Computed values

crystal & space group & case & observed & theory & result \\
\hline
LiTiP2O7 & P2_1 & - & - & r2SCAN+U and HSE06 & strongest IR peak position 1079 cm^-1; integrated molar absorption coefficient of the strongest IR band 1374 km/mol; total IR intensity 9661 km/mol; highest polar LO phonon frequency 1249 cm^-1 \\
orthorhombic CsPbBr3 & Pnma & - & density = 4.86 g/cm³ (orthorhombic) & r2SCAN+rVV10 & energy above hull (E_hull) 0.0 meV/atom; cohesive energy Ec 3.16 eV/atom; theoretical density 5.23 g/cc; energy of formation including the spin-orbit interaction -1.436 eV/atom \\
ZnGaSnSb3 & Imm2 & at 600 K & - & r2SCAN+rVV10 & median phonon MFP for thermal transport 64 nm; median group speed of heat-conducting phonon modes 2.0 km s⁻¹; median lifetime of the phonons responsible for heat conduction 33 ps \\
Ba5Ti2N6 & P-1 & - & - & r²SCAN & electron Fröhlich coupling constant 2.05; binding energy of the electron polaron 94 meV; polaronic electron mass 1.6 m₀; mean energy of the longitudinal polar phonons 45 meV \\